- rhombohedral CoAuSn$_4$ (R$\bar{3}$m), (11$\bar{2}$0) surface plane, thickness t = 13.4 Å: HSEsol calculated electronic band gap 0.00 eV
- hexagonal Zn$_3$S$_2$Se (P6$_3$mc), tellurium-for-sulfur substitution (site 1 of 2), substituted fraction x = 1/16: r2SCAN+SOC (remark: doubtful: it includes the strain energy of another functional's geometry) substitution energy 1.27 eV